Relaxed structures from a DFT study of interstitial Zn at the Ga core of the 90° Shockley partial in GaSb (F-43m)

They can include metastable forms and reference structures, such as a clean host or a free molecule. Learned potentials proposed many of the starting structures, and made any amorphous part.

The defect in the dipole's cell (Ga288Sb288Zn), relaxed in r2SCAN:
577
Lattice="21.2393 -21.3152 0.0118 23.7565 21.3152 -0.032 0 0 17.3492" pbc="T T T"
Sb 22.109 -18.205 0.02
Ga 24.579 -17.3 0.023
Sb 16.963 -14.652 0.015
Sb 24.479 -14.646 0.016
Ga 19.469 -13.755 0.019
Ga 26.94 -13.706 0.015
Sb 11.88 -11.113 0.021
Sb 19.439 -11.09 0.014
Sb 26.914 -11.07 0.007
Ga 21.948 -10.205 0.013
Sb 29.422 -7.567 -0.001
Sb 21.985 -7.545 0.012
Ga 9.291 -6.671 0.021
Ga 16.979 -6.656 0.003
Ga 24.494 -6.651 0.011
Ga 31.912 -6.706 0.018
Sb 31.95 -4.067 0.01
Sb 9.189 -4.004 0.031
Sb 17.106 -3.989 -0.004
Sb 24.616 -3.992 0.011
Ga 4.14 -3.106 0.021
Ga 19.662 -3.109 0.007
Ga 27.133 -3.096 0.009
Sb 20.016 -0.461 0.006
Sb 41.341 -0.467 -0.019
Ga 1.224 0.454 0.037
Ga 22.545 0.456 0.012
Sb 38.331 3.037 0.002
Sb 22.865 3.104 0.004
Sb 8.257 3.161 -0.002
Sb 15.566 3.316 0.007
Ga 33.077 3.912 0.03
Ga 25.395 4.003 0.009
Ga 40.821 3.999 -0.005
Ga 18.058 4.096 0.009
Sb 33.095 6.602 0
Sb 18.086 6.719 0.007
Sb 25.506 6.661 0.004
Ga 28.031 7.535 0.008
Ga 35.629 7.503 -0.006
Ga 13.135 7.593 -0.009
Ga 20.573 7.588 0
Sb 13.122 10.214 -0.005
Sb 20.582 10.23 -0.001
Sb 28.06 10.2 0.001
Ga 15.624 11.034 0.004
Ga 23.07 11.118 -0.007
Ga 30.577 11.076 0.009
Sb 15.6 13.654 0.018
Sb 30.542 13.746 -0.004
Sb 23.024 13.771 -0.011
Ga 18.052 14.603 -0.02
Ga 25.515 14.657 -0.011
Sb 25.405 17.313 -0.018
Ga 20.398 18.191 -0.017
Ga 34.45 -3.283 0.122
Sb 3.766 -0.449 0.106
Ga 8.46 0.502 0.091
Ga 15.005 0.76 0.256
Sb 34.899 -0.691 0.47
Ga 12.462 0.644 1.496
Sb 13.226 -3.913 2.033
Sb 37.497 -0.642 2.045
Ga 13.165 -6.605 2.107
Ga 15.834 -3.065 2.13
Ga 42.524 0.465 2.144
Sb 11.877 3.193 2.071
Ga 9.407 7.611 2.118
Sb 21.65 17.29 2.148
Ga 24.116 18.194 2.148
Sb 18.375 -18.2 2.185
Ga 20.859 -17.292 2.19
Sb 20.745 -14.639 2.184
Sb 28.182 -14.601 2.168
Ga 15.647 -13.812 2.185
Ga 23.235 -13.748 2.183
Sb 15.649 -11.119 2.176
Sb 23.2 -11.093 2.178
Sb 30.622 -11.082 2.156
Ga 33.115 -10.252 2.175
Ga 10.619 -10.194 2.196
Ga 18.169 -10.214 2.185
Ga 25.689 -10.189 2.181
Sb 33.101 -7.632 2.183
Sb 10.624 -7.495 2.188
Sb 18.213 -7.537 2.188
Sb 25.722 -7.54 2.179
Ga 35.603 -6.867 2.213
Ga 20.743 -6.658 2.183
Ga 28.219 -6.655 2.171
Sb 5.445 -3.975 2.199
Sb 20.872 -3.994 2.189
Sb 28.322 -4.003 2.178
Ga 37.975 -3.246 2.161
Ga 23.407 -3.092 2.182
Ga 30.827 -3.137 2.193
Ga 7.949 -3.037 2.239
Sb 31.086 -0.483 2.2
Sb 16.327 -0.421 2.208
Sb 23.758 -0.445 2.176
Ga 26.337 0.445 2.154
Ga 18.853 0.467 2.167
Sb 34.271 3.002 2.23
Sb 4.585 3.107 2.179
Sb 19.163 3.113 2.18
Sb 26.649 3.098 2.164
Ga 36.922 3.83 2.164
Ga 29.225 3.946 2.179
Ga 21.667 4.009 2.175
Ga 7.01 4.081 2.151
Ga 14.308 4.165 2.15
Sb 36.88 6.547 2.158
Sb 29.3 6.625 2.167
Sb 21.771 6.665 2.169
Sb 14.353 6.774 2.179
Ga 31.844 7.486 2.195
Ga 16.856 7.574 2.178
Ga 24.273 7.562 2.17
Sb 16.857 10.202 2.184
Sb 24.307 10.222 2.166
Sb 31.863 10.183 2.174
Ga 19.333 11.102 2.167
Ga 26.813 11.112 2.166
Sb 19.287 13.746 2.162
Sb 26.783 13.775 2.162
Ga 21.762 14.641 2.158
Ga 29.29 14.672 2.169
Sb 23.784 20.853 2.159
Sb 35.575 -4.27 2.27
Ga 5.06 0.463 2.262
Sb 7.656 -0.367 2.437
Ga 33.544 0.425 2.405
Sb 12.705 -0.433 3.954
Ga 12.049 -3.035 4.241
Ga 38.74 0.4 4.216
Sb 16.965 -14.664 4.348
Sb 19.445 -11.1 4.347
Sb 26.918 -11.091 4.346
Ga 14.389 -10.183 4.336
Ga 21.952 -10.21 4.347
Ga 29.399 -10.203 4.332
Sb 21.994 -7.551 4.345
Sb 29.414 -7.568 4.342
Sb 14.409 -7.487 4.314
Ga 31.903 -6.715 4.347
Ga 16.948 -6.61 4.346
Ga 24.499 -6.647 4.347
Sb 24.628 -3.994 4.344
Ga 19.616 -3.084 4.345
Sb 34.918 -0.694 4.316
Sb 41.309 -0.457 4.284
Ga 1.24 0.463 4.337
Ga 22.509 0.456 4.345
Sb 15.45 3.129 4.295
Sb 22.876 3.104 4.337
Sb 38.307 3.051 4.322
Sb 8.198 3.237 4.341
Ga 17.945 4.002 4.342
Ga 25.41 4 4.334
Ga 40.813 3.988 4.314
Ga 10.653 4.139 4.281
Sb 18.045 6.65 4.343
Sb 25.52 6.666 4.33
Sb 10.658 6.761 4.267
Ga 20.536 7.544 4.335
Ga 35.625 7.482 4.337
Ga 13.131 7.626 4.345
Ga 28.047 7.552 4.329
Sb 13.122 10.244 4.343
Sb 20.563 10.194 4.33
Sb 28.087 10.227 4.327
Ga 23.051 11.096 4.333
Ga 30.611 11.127 4.334
Sb 23.009 13.75 4.328
Sb 30.613 13.819 4.329
Ga 18.052 14.622 4.337
Ga 25.498 14.641 4.327
Sb 25.38 17.296 4.321
Ga 20.411 18.207 4.313
Sb 22.121 -18.198 4.357
Ga 24.593 -17.291 4.362
Sb 24.481 -14.642 4.352
Ga 19.47 -13.763 4.351
Ga 26.954 -13.736 4.352
Sb 11.879 -11.129 4.358
Ga 9.377 -6.525 4.363
Sb 31.922 -4.088 4.381
Sb 39.209 -4.051 4.351
Sb 17.038 -3.927 4.356
Sb 9.391 -3.808 4.368
Ga 34.391 -3.252 4.404
Ga 4.106 -3.119 4.356
Ga 27.141 -3.096 4.357
Sb 3.749 -0.459 4.363
Sb 27.482 -0.455 4.358
Sb 19.942 -0.434 4.392
Ga 15.172 0.473 4.404
Sb 30.442 3.04 4.373
Ga 33.048 3.869 4.428
Sb 33.092 6.571 4.387
Ga 15.627 11.053 4.362
Sb 15.603 13.672 4.383
Ga 30.036 0.382 4.483
Ga 8.78 0.672 4.697
Ga 11.054 0.662 5.707
Sb 11.831 3.139 6.39
Sb 18.358 -18.208 6.52
Ga 20.849 -17.304 6.526
Sb 20.74 -14.645 6.524
Sb 28.188 -14.599 6.531
Ga 15.682 -13.77 6.513
Ga 23.233 -13.755 6.524
Sb 15.665 -11.093 6.5
Sb 23.196 -11.098 6.519
Sb 30.636 -11.083 6.494
Ga 10.619 -10.19 6.523
Ga 18.182 -10.202 6.509
Ga 25.686 -10.193 6.513
Ga 33.119 -10.215 6.517
Sb 33.113 -7.592 6.522
Sb 10.628 -7.489 6.526
Sb 18.22 -7.533 6.501
Sb 25.72 -7.543 6.516
Ga 20.746 -6.657 6.506
Ga 28.218 -6.656 6.515
Ga 13.16 -6.575 6.499
Sb 5.421 -4.01 6.512
Sb 20.871 -3.999 6.5
Sb 28.325 -4.011 6.525
Sb 13.212 -3.879 6.495
Ga 7.91 -3.056 6.518
Ga 23.401 -3.098 6.504
Ga 37.976 -3.131 6.507
Ga 30.789 -3.029 6.524
Sb 31.48 -0.495 6.516
Sb 37.699 -0.48 6.462
Sb 23.721 -0.45 6.5
Ga 26.24 0.462 6.492
Ga 42.532 0.455 6.456
Sb 4.588 3.12 6.519
Sb 19.136 3.093 6.51
Sb 26.625 3.108 6.509
Ga 36.995 3.927 6.514
Ga 14.308 4.032 6.478
Ga 21.65 3.992 6.501
Ga 29.185 3.995 6.511
Ga 7.027 4.084 6.534
Sb 36.933 6.612 6.503
Sb 14.335 6.674 6.489
Sb 21.764 6.652 6.502
Sb 29.28 6.66 6.508
Ga 16.826 7.539 6.51
Ga 24.271 7.545 6.499
Ga 31.821 7.521 6.527
Ga 9.423 7.599 6.456
Sb 16.848 10.175 6.524
Sb 24.303 10.205 6.498
Sb 31.857 10.207 6.51
Ga 19.33 11.073 6.499
Ga 26.809 11.091 6.497
Sb 19.296 13.715 6.491
Sb 26.772 13.754 6.492
Ga 21.763 14.645 6.496
Ga 29.276 14.644 6.492
Sb 21.655 17.299 6.486
Ga 24.125 18.205 6.493
Sb 23.831 20.87 6.492
Ga 35.601 -6.764 6.555
Sb 35.574 -4.143 6.581
Ga 15.804 -3.014 6.554
Sb 7.331 -0.437 6.614
Ga 4.853 0.46 6.563
Ga 18.682 0.455 6.577
Sb 34.47 2.987 6.581
Sb 16.079 -0.354 6.734
Ga 35.082 0.357 6.728
Sb 11.063 -0.426 8.204
Ga 29.988 0.384 8.486
Sb 14.438 -7.528 8.646
Sb 39.208 -4.094 8.646
Ga 11.699 -3.021 8.559
Ga 38.924 0.425 8.58
Ga 10.677 4.105 8.561
Sb 10.654 6.726 8.617
Ga 13.135 7.583 8.649
Sb 22.121 -18.204 8.698
Ga 24.592 -17.3 8.697
Sb 16.966 -14.646 8.687
Sb 24.488 -14.645 8.693
Ga 19.471 -13.75 8.69
Ga 26.952 -13.71 8.689
Sb 11.873 -11.118 8.695
Sb 19.436 -11.086 8.685
Sb 26.921 -11.071 8.684
Ga 14.394 -10.211 8.671
Ga 21.945 -10.203 8.684
Ga 29.414 -10.208 8.67
Sb 29.43 -7.565 8.68
Sb 21.977 -7.545 8.683
Ga 16.974 -6.653 8.676
Ga 24.484 -6.651 8.68
Ga 31.916 -6.687 8.69
Ga 9.297 -6.638 8.693
Sb 9.204 -3.971 8.696
Sb 17.097 -3.988 8.67
Sb 24.597 -3.996 8.682
Sb 31.947 -4.048 8.682
Ga 4.143 -3.107 8.696
Ga 19.651 -3.111 8.676
Ga 27.105 -3.093 8.669
Sb 20.009 -0.464 8.669
Sb 27.433 -0.451 8.652
Sb 41.407 -0.47 8.651
Ga 8.598 0.438 8.746
Ga 1.25 0.456 8.727
Ga 22.524 0.457 8.661
Sb 30.425 3.038 8.659
Sb 38.341 3.047 8.674
Sb 8.268 3.112 8.664
Sb 22.861 3.104 8.675
Sb 15.529 3.24 8.675
Ga 33.035 3.852 8.697
Ga 25.391 4.003 8.674
Ga 40.83 4.009 8.665
Ga 18.011 4.063 8.675
Sb 33.086 6.563 8.68
Sb 18.075 6.693 8.676
Sb 25.505 6.662 8.674
Ga 28.029 7.542 8.679
Ga 35.612 7.493 8.661
Ga 20.561 7.573 8.671
Sb 13.126 10.206 8.653
Sb 20.578 10.217 8.672
Sb 28.062 10.206 8.673
Ga 15.614 11.064 8.687
Ga 23.067 11.109 8.666
Ga 30.58 11.084 8.681
Sb 15.585 13.695 8.714
Sb 23.024 13.763 8.663
Sb 30.55 13.756 8.669
Ga 18.057 14.586 8.655
Ga 25.515 14.653 8.663
Sb 25.408 17.31 8.658
Ga 20.404 18.181 8.66
Ga 34.45 -3.282 8.807
Sb 3.784 -0.449 8.782
Ga 14.956 0.682 9.002
Sb 34.92 -0.698 9.247
Ga 12.667 0.653 9.992
Sb 37.56 -0.643 10.574
Sb 13.221 -3.866 10.682
Sb 11.911 3.146 10.674
Sb 28.194 -14.619 10.843
Sb 15.644 -11.12 10.848
Sb 23.196 -11.094 10.849
Sb 30.635 -11.112 10.836
Ga 33.126 -10.269 10.832
Sb 33.112 -7.65 10.836
Sb 25.711 -7.544 10.847
Ga 28.208 -6.662 10.839
Ga 13.165 -6.562 10.775
Sb 28.297 -4.01 10.836
Ga 37.995 -3.247 10.822
Ga 23.384 -3.096 10.849
Ga 15.851 -3.048 10.817
Sb 31.008 -0.474 10.771
Ga 26.224 0.463 10.813
Ga 42.532 0.471 10.828
Sb 19.162 3.104 10.843
Sb 26.629 3.104 10.842
Ga 36.916 3.834 10.829
Ga 21.66 4.007 10.846
Ga 29.205 3.964 10.838
Ga 7.031 4.06 10.799
Ga 14.308 4.172 10.803
Sb 36.873 6.549 10.826
Sb 29.291 6.638 10.844
Sb 21.771 6.662 10.841
Sb 14.362 6.777 10.839
Ga 9.429 7.572 10.798
Ga 16.861 7.576 10.842
Ga 24.273 7.562 10.842
Sb 16.861 10.202 10.849
Sb 24.308 10.22 10.839
Sb 31.866 10.185 10.845
Ga 19.338 11.097 10.841
Ga 26.812 11.112 10.84
Sb 19.293 13.739 10.837
Sb 26.785 13.775 10.836
Ga 21.767 14.637 10.833
Ga 29.292 14.672 10.84
Sb 21.657 17.287 10.824
Ga 24.122 18.192 10.825
Sb 23.79 20.852 10.842
Sb 18.382 -18.196 10.854
Ga 20.866 -17.29 10.861
Sb 20.745 -14.638 10.855
Ga 15.643 -13.812 10.855
Ga 23.235 -13.748 10.853
Ga 10.618 -10.181 10.865
Ga 18.165 -10.214 10.858
Ga 25.684 -10.193 10.851
Sb 10.63 -7.478 10.856
Sb 18.204 -7.538 10.863
Ga 35.592 -6.812 10.926
Ga 20.733 -6.662 10.855
Sb 5.449 -3.977 10.873
Sb 20.856 -3.999 10.861
Ga 30.795 -3.134 10.854
Ga 7.955 -3.044 10.908
Sb 16.417 -0.431 10.897
Sb 23.689 -0.445 10.85
Ga 5.069 0.46 10.936
Ga 18.91 0.452 10.868
Sb 34.266 2.978 10.922
Sb 4.597 3.102 10.859
Ga 31.84 7.485 10.86
Sb 35.56 -4.189 10.997
Sb 7.662 -0.377 11.072
Ga 33.487 0.409 11.173
Sb 12.679 -0.39 12.543
Ga 10.685 4.052 12.849
Ga 12.06 -2.991 12.904
Sb 41.239 -0.465 12.92
Ga 38.661 0.434 12.855
Sb 22.119 -18.201 13.031
Ga 24.59 -17.295 13.031
Sb 16.962 -14.66 13.018
Sb 24.473 -14.649 13.024
Ga 19.47 -13.765 13.022
Ga 26.946 -13.754 13.015
Sb 11.877 -11.123 13.026
Sb 19.44 -11.102 13.019
Sb 26.903 -11.113 13.015
Ga 14.387 -10.177 13.006
Ga 21.947 -10.215 13.019
Ga 29.387 -10.248 13
Sb 21.984 -7.556 13.017
Sb 29.379 -7.619 13.006
Sb 14.407 -7.478 12.978
Ga 31.877 -6.839 13.004
Ga 24.487 -6.655 13.015
Ga 16.951 -6.616 13.031
Ga 9.382 -6.522 13.034
Sb 31.867 -4.227 12.997
Sb 39.208 -4.059 13.018
Sb 24.603 -4.001 13.012
Sb 17.041 -3.938 13.037
Sb 9.404 -3.804 13.037
Ga 4.109 -3.123 13.029
Ga 19.619 -3.092 13.029
Ga 27.11 -3.106 13.004
Sb 3.743 -0.464 13.031
Sb 27.37 -0.453 13.003
Ga 29.873 0.425 12.951
Ga 1.233 0.461 13.02
Ga 15.168 0.455 13.033
Sb 15.451 3.125 12.95
Sb 22.874 3.109 13.014
Sb 30.427 3.051 13.034
Sb 38.31 3.08 12.983
Sb 8.204 3.234 13.03
Ga 17.947 3.997 13.002
Ga 25.403 4.011 13.008
Ga 40.829 3.993 12.982
Sb 18.051 6.645 13.005
Sb 10.682 6.697 12.959
Sb 25.519 6.674 13.008
Ga 20.541 7.543 13.008
Ga 35.622 7.488 13.005
Ga 13.138 7.623 13.002
Ga 28.044 7.561 13.005
Sb 13.118 10.237 13.012
Sb 20.566 10.194 13.006
Sb 28.087 10.234 13.004
Ga 15.627 11.036 13.027
Ga 23.054 11.095 13.008
Ga 30.611 11.132 13.003
Sb 23.012 13.75 13.004
Sb 30.616 13.823 13
Ga 18.053 14.611 13.01
Ga 25.501 14.639 13.002
Sb 25.383 17.295 12.998
Ga 20.406 18.199 12.983
Sb 19.987 -0.445 13.088
Ga 22.528 0.461 13.05
Ga 33.052 3.876 13.104
Sb 33.086 6.577 13.06
Sb 15.607 13.657 13.054
Ga 34.288 -3.301 13.159
Ga 8.653 0.663 13.367
Sb 33.783 -0.705 13.625
Ga 10.984 0.609 14.322
Sb 31.18 -0.668 14.967
Sb 37.687 -0.495 15.095
Ga 42.458 0.448 15.123
Sb 11.886 3.183 15.112
Ga 14.386 4.114 15.133
Ga 9.426 7.577 15.125
Sb 18.347 -18.209 15.193
Ga 20.842 -17.31 15.197
Sb 20.729 -14.652 15.197
Sb 28.18 -14.59 15.203
Ga 15.696 -13.758 15.188
Ga 23.223 -13.764 15.196
Sb 15.67 -11.084 15.171
Sb 23.184 -11.108 15.192
Sb 30.635 -11.104 15.164
Ga 10.621 -10.191 15.196
Ga 18.188 -10.203 15.187
Ga 25.673 -10.213 15.183
Ga 33.119 -10.239 15.196
Sb 25.696 -7.565 15.185
Sb 33.106 -7.619 15.2
Sb 10.629 -7.491 15.198
Sb 18.227 -7.537 15.18
Ga 35.599 -6.805 15.223
Ga 20.752 -6.66 15.186
Ga 28.191 -6.704 15.179
Ga 13.165 -6.583 15.17
Sb 28.251 -4.061 15.181
Sb 5.418 -4.017 15.189
Sb 20.878 -4.002 15.182
Sb 13.216 -3.882 15.151
Ga 30.745 -3.266 15.154
Ga 37.951 -3.158 15.167
Ga 7.917 -3.089 15.188
Ga 23.408 -3.099 15.187
Ga 15.807 -3.023 15.233
Sb 23.742 -0.451 15.202
Ga 4.818 0.463 15.233
Ga 18.734 0.477 15.246
Ga 26.255 0.472 15.193
Sb 4.583 3.123 15.193
Sb 19.146 3.113 15.18
Sb 26.62 3.116 15.185
Ga 21.661 4.001 15.179
Ga 29.177 3.995 15.176
Ga 37.031 3.968 15.193
Ga 7.017 4.099 15.211
Sb 36.945 6.641 15.172
Sb 14.354 6.737 15.164
Sb 21.767 6.659 15.18
Sb 29.281 6.662 15.181
Ga 16.859 7.55 15.175
Ga 31.818 7.535 15.197
Ga 24.273 7.551 15.178
Sb 16.863 10.176 15.188
Sb 24.304 10.209 15.176
Sb 31.856 10.216 15.181
Ga 19.339 11.085 15.173
Ga 26.81 11.092 15.174
Sb 19.299 13.728 15.169
Sb 26.772 13.754 15.169
Ga 29.277 14.637 15.164
Ga 21.766 14.652 15.168
Sb 21.653 17.307 15.161
Ga 24.122 18.21 15.164
Sb 23.783 20.869 15.153
Sb 35.562 -4.183 15.266
Sb 7.29 -0.467 15.305
Sb 34.51 3.048 15.263
Sb 16.124 -0.351 15.356
Ga 35.232 0.465 15.471
Zn 12.944 0.949 16.229
Sb 10.895 -0.574 16.958
Ga 14.402 -10.214 17.346
Ga 29.407 -10.207 17.333
Sb 14.444 -7.532 17.318
Sb 39.197 -4.072 17.324
Ga 11.719 -3.152 17.257
Sb 27.55 -0.456 17.292
Ga 30.144 0.439 17.277
Ga 38.814 0.382 17.32
Sb 30.476 3.086 17.315
Ga 10.682 4.123 17.288
Sb 10.651 6.743 17.301
